Simulation summary

Calculations on Sr2NiCu (P63/mmc) with MACE-MPA-0 (machine-learned potential) yield a lowest Γ-point phonon frequency excluding acoustic modes (imaginary reported as negative) of 19.29 cm⁻¹. Calculations on Au2HgSiSSe3 (Cm) with MACE-MPA-0 (machine-learned potential) yield a lowest Γ-point phonon frequency excluding acoustic modes (imaginary reported as negative) of 13.56 cm⁻¹. With PET-OMat-S (machine-learned potential), we obtain for Co2Cu3Fe3 (Pm) a lowest Γ-point phonon frequency excluding acoustic modes (imaginary reported as negative) of 118.2 cm⁻¹. Calculations on IrNi3Si5Ta3 (R3m) with MACE-MPA-0 (machine-learned potential) yield a lowest Γ-point phonon frequency excluding acoustic modes (imaginary reported as negative) of 28.83 cm⁻¹.